GGA-PBEsol run on θ-Al2O3 finished: directionally averaged hole effective mass (harmonic mean) = 4.163 m0